Simulation summary

r2SCAN gives an O atom (bonded to 3 In and 1 Zn; 3.58 Å from the defect) at an O vacancy (charge +2; the missing O was bonded to 2 In and 1 Zn; nearest metals Zn at 2.8 Å, In at 2.9 Å, Zn at 3.2 Å, In at 3.3 Å and Ga at 3.6 Å) in reduced-density amorphous InGaZnO4 (ρ = 5.53 g cm⁻³) (remark: not checked against measurements; a learned potential made the glass; without the cell's charged background, about 0.2 eV higher per unit of positive charge; with the core hole its sign may differ) a ΔEB(O 1s, initial state) with respect to the pristine-film O average of 0.51 eV and a defect-induced initial-state shift in the O 1s binding energy of the same atom of 0.11 eV.
r2SCAN gives an O atom (bonded to 4 In; 3.83 Å from the defect) at interstitial H (charge -1; as a hydroxyl; nearest metals Ga at 2.4 Å, In at 2.8 Å, In at 3.0 Å, In at 3.1 Å and In at 3.1 Å) in In-Ga-Zn oxide (amorphous, 10:1:1 metal atomic ratio) (remark: not checked against measurements; a learned potential made the glass; metals trap two of the electrons, and in HSE06 such forms are almost never as stable as charge +1; includes a lasting rearrangement of the glass; without the cell's charged background, about 0.2 eV higher per unit of positive charge; with the core hole its sign may differ) a ΔEB(O 1s, initial state) with respect to the pristine-film O average of -0.14 eV and a defect-induced initial-state shift in the O 1s binding energy of the same atom of -0.06 eV.
r2SCAN gives an O atom (bonded to 2 In and 1 Ga; to 3 In and 1 Ga without the defect; 1.84 Å from the defect) at interstitial H (charge +1; as a hydroxyl; nearest metals In at 2.4 Å, Ga at 2.7 Å, In at 2.7 Å, In at 2.8 Å and In at 2.9 Å) in amorphous In-Ga oxide (In:Ga = 3:1) (remark: not checked against measurements; a learned potential made the glass; without the cell's charged background, about 0.2 eV higher per unit of positive charge; with the core hole its sign may differ) a ΔEB(O 1s, initial state) with respect to the pristine-film O average of -0.26 eV and a defect-induced initial-state shift in the O 1s binding energy of the same atom of 0.17 eV.
r2SCAN predicts that an O atom (bonded to 1 In and 3 Zn; 3.00 Å from the defect) at an O vacancy holding one H (charge +1; as H on metal; the missing O was bonded to 1 In and 3 Zn; nearest metals Zn at 2.0 Å, Zn at 2.0 Å, In at 2.4 Å, Zn at 2.4 Å and Zn at 3.2 Å) in amorphous In-Zn oxide (In:Zn = 1:3) (remark: not checked against measurements; a learned potential made the glass; without the cell's charged background, about 0.2 eV higher per unit of positive charge; with the core hole its sign may differ) has a ΔEB(O 1s, initial state) with respect to the pristine-film O average of 0.38 eV and a defect-induced initial-state shift in the O 1s binding energy of the same atom of 0.17 eV.